Calculated properties

1. C diffusion along the coherent interface of Ir(111) with Ru(0001), matched at 1:1 surface cells, rotated by 0°, Ru strained by 0.5% and 0.5%: DFT-r2SCAN (remark: this method missed its lab check; an idealized interface) energy of the substitutional C above the most stable state of C there 1.91 eV, energy of the interstitial C above the most stable state of C there 0.00 eV
2. C diffusion along the coincidence interface of Cu(111) with N-terminated wurtzite AlN(000-1), 13:9 surface unit cells, twist angle 13.9°, in-plane strain in AlN of -2.2% and -2.2%: RPBE (remark: the same calculation in r2SCAN missed its lab check; an idealized interface; the cell's two interfaces act on each other across the thin layer) energy of the substitutional C above the most stable state of C there 0.00 eV, energy of the interstitial C above the most stable state of C there 0.05 eV
3. C diffusion along the Σ7 (321)[-111] symmetric tilt grain boundary in bcc Mo: RPBE (remark: the same calculation in r2SCAN missed its lab check) energy of the substitutional C above the most stable state of C there 1.26 eV, energy of the interstitial C above the most stable state of C there 0.00 eV
4. C diffusion along the Σ17 (410)[001] symmetric tilt grain boundary in fcc Ag: DFT-PBEsol (remark: the same calculation in r2SCAN missed its lab check) energy of the substitutional C above the most stable state of C there 0.64 eV, energy of the interstitial C above the most stable state of C there 0.00 eV